r²SCAN predicts that monoclinic LiLaSiO4 (lithium lanthanum orthosilicate) in P21/c has a mean Bader atomic volume of lithium of 3.5 Å^3, a mean Bader atomic volume of lanthanum of 18.7 Å^3, a mean Bader atomic volume of silicon of 2.8 Å^3 and a mean Bader atomic volume of oxygen of 17.0 Å^3. r²SCAN predicts that orthorhombic Ba2InGa3 in Fmmm has a mean Bader atomic volume of barium of 30.6 Å^3, a mean Bader atomic volume of indium of 34.8 Å^3 and a mean Bader atomic volume of gallium of 29.6 Å^3. r²SCAN predicts that monoclinic Ta2Ga2Al in C2/c has a mean Bader atomic volume of tantalum of 17.0 Å^3, a mean Bader atomic volume of gallium of 17.5 Å^3 and a mean Bader atomic volume of aluminum of 10.0 Å^3. r2SCAN+U gives orthorhombic Mn2ScO5 in Pbam a mean Bader atomic volume of manganese of 7.4 Å^3, a mean Bader atomic volume of scandium of 8.8 Å^3 and a mean Bader atomic volume of oxygen of 11.6 Å^3. r2SCAN+U predicts that AuCr(SO4)2 in C2/m has a mean Bader atomic volume of gold of 28.8 Å^3, a mean Bader atomic volume of chromium of 7.6 Å^3, a mean Bader atomic volume of sulfur of 3.5 Å^3 and a mean Bader atomic volume of oxygen of 14.7 Å^3. r2SCAN+rVV10 gives orthorhombic Sc2Te3 (scandium(III) telluride) in Fddd a mean Bader atomic volume of scandium of 11.7 Å^3 and a mean Bader atomic volume of tellurium of 41.7 Å^3. r²SCAN predicts that monoclinic Ba2SrTaO6 in C2/m has a mean Bader atomic volume of barium of 24.2 Å^3, a mean Bader atomic volume of strontium of 15.8 Å^3, a mean Bader atomic volume of tantalum of 8.9 Å^3 and a mean Bader atomic volume of oxygen of 15.2 Å^3. r²SCAN predicts that orthorhombic Sc2CoSi2 in Pbam has a mean Bader atomic volume of scandium of 11.1 Å^3, a mean Bader atomic volume of cobalt of 17.5 Å^3 and a mean Bader atomic volume of silicon of 19.6 Å^3. r²SCAN predicts that cubic NpFe in Fd-3m has a mean Bader atomic volume of neptunium of 18.5 Å^3 and a mean Bader atomic volume of iron of 12.9 Å^3. r²SCAN predicts that Ag3AlS3 in P21/c has a mean Bader atomic volume of silver of 19.6 Å^3, a mean Bader atomic volume of aluminum of 5.2 Å^3 and a mean Bader atomic volume of sulfur of 26.3 Å^3. r2SCAN+rVV10 predicts that tetragonal Ca2Ge2Bi in P4/mbm has a mean Bader atomic volume of calcium of 14.8 Å^3, a mean Bader atomic volume of germanium of 30.2 Å^3 and a mean Bader atomic volume of bismuth of 36.9 Å^3. r2SCAN+U+rVV10 gives rhombohedral CsMnCl3 (cesium manganese chloride) in R-3m a mean Bader atomic volume of cesium of 36.4 Å^3, a mean Bader atomic volume of manganese of 11.0 Å^3 and a mean Bader atomic volume of chlorine of 30.0 Å^3. r2SCAN+rVV10 predicts that trigonal RbSrIrCl6 in P312 has a mean Bader atomic volume of rubidium of 28.6 Å^3, a mean Bader atomic volume of strontium of 19.1 Å^3, a mean Bader atomic volume of iridium of 15.0 Å^3 and a mean Bader atomic volume of chlorine of 33.1 Å^3. r²SCAN gives half-Heusler VRuSb a mean Bader atomic volume of vanadium of 11.6 Å^3, a mean Bader atomic volume of ruthenium of 20.3 Å^3 and a mean Bader atomic volume of antimony of 22.3 Å^3. r2SCAN+rVV10 gives rhombohedral Tl3La3US8 in R-3m a mean Bader atomic volume of thallium of 32.2 Å^3, a mean Bader atomic volume of lanthanum of 21.5 Å^3, a mean Bader atomic volume of uranium of 19.8 Å^3 and a mean Bader atomic volume of sulfur of 32.4 Å^3. r²SCAN predicts that orthorhombic Tb2S3 (terbium(III) sulfide) in Pnma has a mean Bader atomic volume of terbium of 15.8 Å^3 and a mean Bader atomic volume of sulfur of 25.8 Å^3.